DFT results

When Al at the Ru position in FeSi-type ruthenium monosilicide in P213, #198 (12.5% Al doping) is calculated with DFT (PBEsol), the lattice constant a is 4.696 Å, the mean distance from the doped site to its 13 nearest neighbours is 2.678 Å and the change in volume per atom is 0.363 %.
We ran DFT (PBEsol) on Er at the Ga position in gallium(III) arsenide in I-4m2, #119 (+3% biaxial strain in the (001) plane, 1/16 doping) and found that its net spin moment of the cell is 2.922 μB and its largest spin moment on one atom is 2.643 μB.
When the (100) surface of HfO2 in P42/nmc (5.3 Å film) is calculated with PBE+rVV10L, the ionization energy is 4.50 eV.
When the (0001) surface plane of RuCo2 intermetallic in P-3m1, #164 (d_slab = 12.5 Å) is calculated with DFT (PBE), the net magnetic moment is 1.10 μB/atom.